First-principles data

BiSb5Te6 (space group P3m1, #156), +1% uniaxial deformation along [11-20], cell otherwise fixed by PBE+D3(BJ) → energy relative to the unstrained cell 0.821 meV/atom, uniaxial stress, positive in tension 0.837 GPa
cubic barium metatitanate, +1.6% equibiaxial strain in (001), other strain components zero by GGA-PBE → energy relative to the unstrained cell 7.017 meV/atom, mean in-plane stress, positive in tension 5.594 GPa
KLiAu2S2 (space group Amm2, #38), (001) in-plane biaxial strain of +0.8% by r²SCAN+D3(BJ)-ATM → energy relative to the unstrained cell 0.377 meV/atom, mean in-plane stress, positive in tension 0.300 GPa
wurtzite boron monophosphide (space group P6_3mc, #186), +1% equibiaxial strain in (0001), other strain components zero by PET-OMat-S (machine-learned potential) → energy relative to the unstrained cell 3.206 meV/atom, mean in-plane stress, positive in tension 4.297 GPa
Sr2HgCrS4 (space group P4/mmm), +4.5% shear strain between [001] and [100] by MACE-MPA-0 (machine-learned potential) → energy relative to the unstrained cell -1.546 meV/atom, shear stress -0.030 GPa
kesterite copper zinc tin sulphide, under +1.5% shear between [001] and [110] by PET-MAD-S 1.6+D3(BJ) (machine-learned potential) → energy relative to the unstrained cell 0.484 meV/atom, shear stress 0.587 GPa
BaCdSb2 (space group I4/mmm, #139), -4.5% equibiaxial strain in (001), other strain components zero by r²SCAN → energy relative to the unstrained cell 50.25 meV/atom, mean in-plane stress, positive in tension -6.061 GPa
CuNi2O4 (space group Fd-3m, #227), (001) in-plane biaxial strain of -0.8% by MACE-MPA-0 (machine-learned potential) → energy relative to the unstrained cell 0.469 meV/atom, mean in-plane stress, positive in tension -0.919 GPa
In2GaAl3N6 (space group Cm, #8), (001) in-plane biaxial strain of +0.75% by PET-OMat-S (machine-learned potential) → energy relative to the unstrained cell 1.296 meV/atom, mean in-plane stress, positive in tension 2.189 GPa
Zr3WRu2Si3 (space group Amm2), +1.5% biaxial strain in the (100) plane by MACE-MPA-0 (machine-learned potential) → energy relative to the unstrained cell 5.657 meV/atom, mean in-plane stress, positive in tension 3.748 GPa
SiO2 (silicon(IV) oxide) (space group C2/c, #15), +1.6% uniaxial deformation along [001], cell otherwise fixed by non-SCC DFTB (tight binding) → energy relative to the unstrained cell 0.682 meV/atom, uniaxial stress, positive in tension 1.021 GPa
Pd6AlBi (space group P4/mmm, #123), uniaxial strain ε = -1.5% along [001] by PET-MAD-S 1.6 (machine-learned potential) → energy relative to the unstrained cell 1.186 meV/atom, uniaxial stress, positive in tension -1.584 GPa
Cd2Bi2Te5 (space group P-3m1, #164), uniaxial strain ε = +0.75% along [1-100] by rev-vdW-DF2 → energy relative to the unstrained cell 0.167 meV/atom, uniaxial stress, positive in tension 0.240 GPa
perovskite-type rubidium niobate (space group Amm2, #38), +2% equibiaxial strain in (001), other strain components zero by PET-MAD-S 1.6 (machine-learned potential) → energy relative to the unstrained cell 9.579 meV/atom, mean in-plane stress, positive in tension 5.263 GPa
Sc3In2N5 (space group R-3m), +2% uniaxial strain along [0001], other dimensions held by PET-OMAD-S+D3(BJ) (machine-learned potential) → energy relative to the unstrained cell 5.258 meV/atom, uniaxial stress, positive in tension 7.319 GPa
SnSSe (space group P2/m, #10), uniaxial strain ε = +1% along [001] by r²SCAN+D3(BJ)-ATM → energy relative to the unstrained cell 0.835 meV/atom, uniaxial stress, positive in tension 1.072 GPa
α-caesium tin iodide (space group Pm-3m, #221), uniaxial strain ε = +2.4% along [111] by MACE-MPA-0 (machine-learned potential) → energy relative to the unstrained cell 1.031 meV/atom, uniaxial stress, positive in tension 0.281 GPa
WMo3Se2Te6 (space group Pm), -1% biaxial strain in the (001) plane by rev-vdW-DF2 → energy relative to the unstrained cell 2.621 meV/atom, mean in-plane stress, positive in tension -1.689 GPa
AlN (space group F-43m), -2% uniaxial strain along [001] by MEAM (force field) → energy relative to the unstrained cell 1.306 meV/atom, uniaxial stress, positive in tension -1.902 GPa
In2GaAlO6 (space group Cm, #8), uniaxial strain ε = -2.4% along [100] by MACE-MPA-0 (machine-learned potential) → energy relative to the unstrained cell 2.046 meV/atom, uniaxial stress, positive in tension -2.245 GPa
ordered Mg0.75Zn0.25O (space group Pmmm, #47), uniaxial strain ε = -2% along [100] by rigid-ion Morse (force field) → energy relative to the unstrained cell 3.246 meV/atom, uniaxial stress, positive in tension -5.605 GPa
Mg2AuCu3 (space group R-3m, #166), +1.5% equibiaxial strain in (0001), other strain components zero by SevenNet-l3i5 (machine-learned potential) → energy relative to the unstrained cell 4.539 meV/atom, mean in-plane stress, positive in tension 2.990 GPa
RuNi3 (space group Pmmn, #59), under +3.38% shear between [001] and [100] by CHGNet 0.3.0 (machine-learned potential) → energy relative to the unstrained cell 1.986 meV/atom, shear stress 1.693 GPa
YAlO3 (space group R32), -1.2% uniaxial strain along [1-100] by r²SCAN → energy relative to the unstrained cell 1.232 meV/atom, uniaxial stress, positive in tension -2.897 GPa